Calculated properties

DFT (PBEsol) run on Co (space group P63/mmc), free-standing 1.19 nm diameter [10-10] nanowire, 46 atoms per repeat finished: fraction of bulk bonds broken in the ideal cut (bond cutoff 2.92 Å) = 20 %, ratio of undercoordinated to total atoms N_uc/N_tot for the ideal bulk truncation = 61 %